Computed values

PBEsol run on (110)-oriented tetragonal Pt3Ru surface (space group P4/mmm), film 9.7 angstroms in thickness finished: surface energy = 2.57 J/m2
OFR2 run on hexagonal Sb3SeZr5 (space group P6_3/mcm), neutral Sb vacancy (V_Sb), 36-atom simulation cell finished: density of states within about 0.4 eV of the Fermi level = 0.623 states/eV per atom
AM05 run on cubic Cu4InPd (space group F-43m), neutral H in an interstitial position (H_i), 24-atom simulation cell finished: density of states within about 0.4 eV of the Fermi level = 0.335 states/eV per atom
r²SCAN+rVV10 run on (11-20)-oriented rhombohedral CoCu surface (space group R-3m), film 7.4 angstroms in thickness finished: density of states within about 0.2 eV of the Fermi level = 0.611 states/eV per atom, spin polarisation near the Fermi level = -42.14 %, largest spin moment on one atom = 2.099 μB